DFT results

KSbB2O6 (space group Cc, monoclinic)
functional: hybrid DFT (HSE06)
clamped-ion dielectric permittivity ε(∞): 2.78
real part of the refractive index: 1.67
linear birefringence: 0.089
below-gap reflectance: 0.062
clamped-ion polarisability: 10.9 Å³ per formula unit

Ba2ScGaO5 (space group Imma)
functional: hybrid DFT (HSE06)
clamped-ion dielectric permittivity ε(∞): 3.73
real part of the refractive index: 1.93
linear birefringence: 0.026
below-gap reflectance: 0.101
clamped-ion polarisability: 15.6 Å³ per formula unit

dicalcium diborate (Ca2B2O5) (space group P21/c, monoclinic)
functional: DFT (r2SCAN)
clamped-ion dielectric permittivity ε(∞): 2.80
ionic permittivity: 4.83
real part of the refractive index: 1.67
linear birefringence: 0.096
below-gap reflectance: 0.063
clamped-ion polarisability: 9.54 Å³ per formula unit

TiIrZnAl (space group F-43m)
functional: hybrid DFT (HSE06)
clamped-ion dielectric permittivity ε(∞): 21.4
real part of the refractive index: 4.63
linear birefringence: 0.000
below-gap reflectance: 0.416
clamped-ion polarisability: 11.9 Å³ per formula unit

cubic perovskite caesium calcium hydride
functional: DFT (r2SCAN)
clamped-ion dielectric permittivity ε(∞): 3.22
ionic permittivity: 5.06
real part of the refractive index: 1.80
linear birefringence: 0.000
below-gap reflectance: 0.081
clamped-ion polarisability: 9.91 Å³ per formula unit

neptunyl difluoride (NpO2F2) (space group R-3m, rhombohedral)
functional: r²SCAN+rVV10 and HSE06
clamped-ion dielectric permittivity ε(∞): 2.62
ionic permittivity: 3.27
real part of the refractive index: 1.62
linear birefringence: 0.101
below-gap reflectance: 0.056
clamped-ion polarisability: 6.34 Å³ per formula unit

MgCu2F8 (space group P21/c, monoclinic)
functional: hybrid DFT (HSE06)
clamped-ion dielectric permittivity ε(∞): 2.52
real part of the refractive index: 1.59
linear birefringence: 0.283
below-gap reflectance: 0.052
clamped-ion polarisability: 10.5 Å³ per formula unit

manganese(II) phosphate fluoride (Mn2(PO4)F) (space group C2/c, monoclinic)
functional: hybrid DFT (HSE06)
clamped-ion dielectric permittivity ε(∞): 2.82
real part of the refractive index: 1.68
linear birefringence: 0.022
below-gap reflectance: 0.064
clamped-ion polarisability: 8.64 Å³ per formula unit

MnMoSe4 (space group P-6m2)
functional: hybrid DFT (HSE06)
clamped-ion dielectric permittivity ε(∞): 12.6
real part of the refractive index: 3.54
linear birefringence: 1.195
below-gap reflectance: 0.314
clamped-ion polarisability: 23.6 Å³ per formula unit

Ba2Mg2B2TeO10 (space group Cmce)
functional: hybrid DFT (HSE06)
clamped-ion dielectric permittivity ε(∞): 3.15
real part of the refractive index: 1.77
linear birefringence: 0.046
below-gap reflectance: 0.078
clamped-ion polarisability: 20.8 Å³ per formula unit

GaInMgSe4 (space group I-4, tetragonal)
functional: hybrid DFT (HSE06)
clamped-ion dielectric permittivity ε(∞): 5.87
real part of the refractive index: 2.42
linear birefringence: 0.041
below-gap reflectance: 0.173
clamped-ion polarisability: 27.3 Å³ per formula unit

AlGa7As8 (space group F-43m, cubic)
functional: DFT (r2SCAN)
clamped-ion dielectric permittivity ε(∞): 11.1
ionic permittivity: 1.98
real part of the refractive index: 3.34
linear birefringence: 0.000
below-gap reflectance: 0.290
clamped-ion polarisability: 67.1 Å³ per formula unit

MgLi2Br4 (space group Cmmm, orthorhombic)
functional: DFT (r2SCAN)
clamped-ion dielectric permittivity ε(∞): 3.15
ionic permittivity: 6.72
real part of the refractive index: 1.77
linear birefringence: 0.034
below-gap reflectance: 0.078
clamped-ion polarisability: 16.5 Å³ per formula unit

CrCsP2O7 (space group P21/c, monoclinic)
functional: r²SCAN+U and HSE06
clamped-ion dielectric permittivity ε(∞): 2.85
ionic permittivity: 3.56
real part of the refractive index: 1.69
linear birefringence: 0.017
below-gap reflectance: 0.066
clamped-ion polarisability: 14.0 Å³ per formula unit

C12H6MnN2O4 (space group C2/c, monoclinic)
functional: r²SCAN+rVV10 and HSE06
clamped-ion dielectric permittivity ε(∞): 2.78
ionic permittivity: 0.99
real part of the refractive index: 1.67
linear birefringence: 0.351
below-gap reflectance: 0.063
clamped-ion polarisability: 25.8 Å³ per formula unit

AgLaBaO3 (space group P21/m, monoclinic)
functional: DFT (r2SCAN)
clamped-ion dielectric permittivity ε(∞): 4.19
ionic permittivity: 11.2
real part of the refractive index: 2.05
linear birefringence: 0.043
below-gap reflectance: 0.118
clamped-ion polarisability: 15.1 Å³ per formula unit

PrEr3S6 (space group P21/m)
functional: hybrid DFT (HSE06)
clamped-ion dielectric permittivity ε(∞): 6.04
real part of the refractive index: 2.46
linear birefringence: 0.036
below-gap reflectance: 0.178
clamped-ion polarisability: 34.9 Å³ per formula unit

MnBa2B6O12 (space group R-3, rhombohedral)
functional: hybrid DFT (HSE06)
clamped-ion dielectric permittivity ε(∞): 2.82
real part of the refractive index: 1.68
linear birefringence: 0.117
below-gap reflectance: 0.064
clamped-ion polarisability: 22.3 Å³ per formula unit

BiInF6 (space group R-3)
functional: DFT (r2SCAN)
clamped-ion dielectric permittivity ε(∞): 2.49
ionic permittivity: 5.87
real part of the refractive index: 1.58
linear birefringence: 0.031
below-gap reflectance: 0.050
clamped-ion polarisability: 10.7 Å³ per formula unit

Sr2Al2SiO7 (space group P21)
functional: hybrid DFT (HSE06)
clamped-ion dielectric permittivity ε(∞): 2.72
real part of the refractive index: 1.65
linear birefringence: 0.002
below-gap reflectance: 0.060
clamped-ion polarisability: 14.1 Å³ per formula unit

YBO2Te (space group Cmc21, orthorhombic)
functional: DFT (r2SCAN)
clamped-ion dielectric permittivity ε(∞): 4.62
ionic permittivity: 5.39
real part of the refractive index: 2.15
linear birefringence: 0.534
below-gap reflectance: 0.133
clamped-ion polarisability: 13.9 Å³ per formula unit

CrIn3Mg2S8 (space group R-3m, rhombohedral)
functional: r²SCAN and HSE06
clamped-ion dielectric permittivity ε(∞): 5.75
ionic permittivity: 5.05
real part of the refractive index: 2.40
linear birefringence: 0.074
below-gap reflectance: 0.169
clamped-ion polarisability: 44.2 Å³ per formula unit

InBa3Cl3F6 (space group P63/m, hexagonal)
functional: DFT (r2SCAN)
clamped-ion dielectric permittivity ε(∞): 2.71
ionic permittivity: 5.92
real part of the refractive index: 1.65
linear birefringence: 0.037
below-gap reflectance: 0.060
clamped-ion polarisability: 22.9 Å³ per formula unit

SnMnMgLaO6 (space group Pc, monoclinic)
functional: hybrid DFT (HSE06)
clamped-ion dielectric permittivity ε(∞): 4.35
real part of the refractive index: 2.09
linear birefringence: 0.117
below-gap reflectance: 0.124
clamped-ion polarisability: 15.1 Å³ per formula unit